DFT results

WSeTe, sheet; PBEsol (remark: doubtful); conduction band minimum below the vacuum level: 3.20 eV
CrMoO6, sheet, +1% biaxial strain in its plane; LDA (remark: doubtful); conduction band minimum below the vacuum level: 7.76 eV
ordered W0.5Mo0.5Se2, 2D slab; PBEsol; conduction band minimum below the vacuum level: 3.71 eV
AlP, sheet; LDA; conduction band minimum below the vacuum level: 3.23 eV